Within r²SCAN, La6ScMg (P4/mmm) is found to have a distance between nearest lanthanum atoms of 3.64 Å, a nearest-neighbour bond length d(La–Sc) of 3.64 Å and a nearest-neighbour bond length d(La–Mg) of 3.65 Å. monoclinic FeEr3Si3 (C2/m) was studied in r²SCAN, where its ωp equals 1.27 eV, its root mean square (RMS) electron velocity on the Fermi surface equals 1.59 ×10⁵ m/s, its figure of merit ρ0λ equals 53.5 ×10⁻¹⁶ Ω m², its minimum plasma frequency equals 1.05 eV, its Drude plasma energy (maximum over directions) equals 1.45 eV and its ρλ along the most favorable axis equals 41.8 ×10⁻¹⁶ Ω m². RbCuMnBr6 (C2) was studied in r2SCAN+U+rVV10, where its net magnetic moment μ equals 0.00 μ_B/atom. Within r²SCAN, cubic ZnPdIrZr (F-43m) is found to have a partial DOS of Zr 4d states at EF per eV and Zr atom of 0.65, a partial DOS of Ir 5d states at EF per eV and Ir atom of 0.49, a partial DOS of Pd 4d states at EF per eV and Pd atom of 0.33 and a partial DOS of Zn 3d states at EF per eV and Zn atom of 0.009.